Al (Fm-3m), step along [010] on the (100) surface, unreconstructed, one layer high, from the vicinal (301) surface with terraces 6.0 Å wide by DFT (PBEsol) (remark: the same calculation in r2SCAN+rVV10 missed its lab check) => formation energy per step-edge period 240 meV, formation energy per unit length of step edge 59.8 meV/Å
RuAl (Pm-3m), step along [010] on the Al-ended (100) surface, unreconstructed, one layer high, from the vicinal (201) surface with terraces 6.0 Å wide, lowest-energy edge termination in PBEsol at midway chemical potentials, whose least coordinated atom is Al with 6 neighbours, with 0.5 more Al atoms per period than the crystal and its terraces would have by LDA on rescaled PBEsol geometries (remark: the same calculation in r2SCAN+rVV10 missed its lab check) => step energy per repeat unit at the midpoint of the pure-element chemical potential limits 961 meV, formation energy per unit length of step edge (chemical potentials centered between the pure-element bounds) 324.7 meV/Å, ruthenium-rich step-edge formation energy per repeat (μ_Ru at its pure-element value) 1275 meV, aluminum-rich step-edge formation energy per repeat (μ_Al at its pure-element value) 647 meV
Rh (Fm-3m), type-B ledge (close-packed, with a triangular microfacet as its riser) on the (111)-oriented surface, unreconstructed, one layer high, from the vicinal (221) surface with terraces 7.7 Å wide by RPBE on rescaled PBEsol geometries (remark: the same calculation in r2SCAN+rVV10 missed its lab check) => formation energy per step-edge period 397 meV, formation energy per unit length of step edge 145.8 meV/Å
Cu (Fm-3m), close-packed ledge of type A, with a fourfold microfacet, on (111)-oriented surfaces, unreconstructed, one layer high, from the vicinal (112) surface with terraces 5.8 Å wide by r2SCAN+rVV10 on rescaled PBEsol geometries (remark: this method missed its lab check) => formation energy per step-edge period 325 meV, formation energy per unit length of step edge 128.9 meV/Å
Ta (Im-3m), ledge along [001] on the (110)-oriented surface, unreconstructed, one layer high, from the vicinal (210) surface with terraces 7.0 Å wide by RPBE on rescaled PBEsol geometries (remark: the same calculation in r2SCAN+rVV10 missed its lab check) => formation energy per step-edge period 412 meV, formation energy per unit length of step edge 123.3 meV/Å
NiAl intermetallic (Pm-3m), ledge along [001] on the (110)-oriented surface, unreconstructed, one layer high, from the vicinal (430) surface with terraces 14.2 Å wide, second lowest-energy edge termination in PBEsol at midway chemical potentials, whose least coordinated atom is Ni with 8 neighbours, with 0.5 fewer Al atoms per period than the crystal and its terraces would have by LDA on rescaled PBEsol geometries (remark: the same calculation in r2SCAN+rVV10 missed its lab check) => step energy per repeat unit at the midpoint of the pure-element chemical potential limits 989 meV, formation energy per unit length of step edge (chemical potentials centered between the pure-element bounds) 348.6 meV/Å, nickel-rich step-edge formation energy per repeat (μ_Ni at its pure-element value) 634 meV, aluminum-rich step-edge formation energy per repeat (μ_Al at its pure-element value) 1344 meV
Ru (P63/mmc), step along [0001] on the (10-10) surface, unreconstructed, terrace ending in a close pair of planes, one layer high, from the vicinal (2-1-10) surface with terraces 4.0 Å wide, lowest-energy edge termination in PBEsol, whose least coordinated atom is Ru with 7 neighbours by r2SCAN+rVV10 on rescaled PBEsol geometries (remark: this method missed its lab check; run without spin, though a magnetic state lies lower) => formation energy per step-edge period 1173 meV, formation energy per unit length of step edge 275.7 meV/Å
Mo (Im-3m), step along [1-10] on the (110) surface, unreconstructed, one layer high, from the vicinal (7 7 -2) surface with terraces 10.9 Å wide by DFT (PBEsol) (remark: the same calculation in r2SCAN+rVV10 missed its lab check) => formation energy per step-edge period 839 meV, formation energy per unit length of step edge 189.6 meV/Å
Al3Sc intermetallic, type-B ledge (close-packed, with a triangular microfacet as its riser) on the (111)-oriented surface, L12 structure, unreconstructed, one layer high, from the vicinal (332) surface with terraces 13.3 Å wide, second lowest-energy edge termination in PBEsol at midway chemical potentials, whose least coordinated atom is Sc with 7 neighbours, with 0.33 more Sc atoms per period than the crystal and its terraces would have by r2SCAN+rVV10 on rescaled PBEsol geometries (remark: this method missed its lab check) => step energy per repeat unit at the midpoint of the pure-element chemical potential limits 599 meV, formation energy per unit length of step edge (chemical potentials centered between the pure-element bounds) 103.8 meV/Å, aluminum-rich step-edge formation energy per repeat (μ_Al at its pure-element value) 925 meV, scandium-rich step-edge formation energy per repeat (μ_Sc at its pure-element value) 274 meV
cobalt silicide CoSi2, open [11-2] step on the (111) surface, fluorite structure, unreconstructed, terrace ending in a whole Si-Co-Si layer, one layer high, from the vicinal (375) surface with terraces 9.4 Å wide, second lowest-energy edge termination in PBEsol at midway chemical potentials, whose least coordinated atom is Si with 5 neighbours, stoichiometric by r2SCAN+rVV10 on rescaled PBEsol geometries (remark: this method missed its lab check) => formation energy per step-edge period 1829 meV, formation energy per unit length of step edge 281.4 meV/Å
nickel silicide NiSi2, type-B ledge (close-packed, with a triangular microfacet as its riser) on the (111)-oriented surface, fluorite structure, unreconstructed, terrace ending in a whole Si-Ni-Si layer, one layer high, from the vicinal (110) surface with terraces 4.4 Å wide, lowest-energy edge termination in PBEsol at midway chemical potentials, whose least coordinated atom is Ni with 6 neighbours, stoichiometric by DFT (PBEsol) (remark: the same calculation in r2SCAN+rVV10 missed its lab check) => formation energy per step-edge period 414 meV, formation energy per unit length of step edge 108.5 meV/Å
titanium nitride TiN (Fm-3m), [11-2]-oriented open step on the nitrogen-terminated (111) face, unreconstructed, one layer high, from the vicinal (153) surface with terraces 4.5 Å wide, lowest-energy edge termination in PBEsol at midway chemical potentials, whose least coordinated atom is N with 3 neighbours, with 1 fewer N atom per period than the crystal and its terraces would have by RPBE on rescaled PBEsol geometries (remark: the same calculation in r2SCAN+rVV10 missed its lab check; the unreconstructed terrace may be unstable against steps) => step energy per repeat unit at the midpoint of the pure-element chemical potential limits -992 meV, formation energy per unit length of step edge (chemical potentials centered between the pure-element bounds) -189.2 meV/Å, titanium-rich step-edge formation energy per repeat (μ_Ti at its pure-element value) -2526 meV, nitrogen-rich step-edge formation energy per repeat (μ_N at its pure-element value) 542 meV
tungsten silicide WSi2, ledge along [001] on the (110)-oriented surface, C11b structure, unreconstructed, one layer high, from the vicinal (530) surface with terraces 9.1 Å wide by r2SCAN+rVV10 on rescaled PBEsol geometries (remark: this method missed its lab check) => formation energy per step-edge period 1119 meV, formation energy per unit length of step edge 143.5 meV/Å